{"compound": "vapor-phase conversion of TiF4 and GeH3 into TiF3 and GeH3F by an abstraction mechanism", "method": "ωB97X-D3(BJ)", "Ti-F distance (reacting bond in the first reactant) [Å]": 1.74, "Ti-F Mayer bond order (reacting bond in the first reactant)": 0.98, "Hirshfeld charge on the Ti in the first reactant [e]": 0.84}